Calculated properties

| formula | symmetry | case | functional | remark | result |
|---|---|---|---|---|---|
| CoNi₃Cu₂ | - | (0001) film, ca. 12 Å thick, outermost nickel exchanged for ruthenium | HSE06 hybrid DFT | doubtful: the run may have ended in a false, metastable or unconverged electronic or spin state | net moment 0.61 μB per atom |
| TiNb₃C₂P₂ | P3m1, No. 156 | (112̄0) surface, film 8.1 angstroms in thickness | r2SCAN+SOC | doubtful: it includes the strain energy of another functional's geometry | surface energy 2.61 J/m² |